Simulation summary

BaTiO3 (P4mm), tetragonal perovskite structure, in shear on (010) along [101], other stresses relaxed
functional: r2SCAN meta-GGA
remark: in r2SCAN the structure is unstable, or nearly so, even before it's strained
length of the most stretched Ti–O bond at 0% shear strain: 1.993 angstrom
length of the most stretched Ti–O bond at 1.4% shear strain: 2.225 angstrom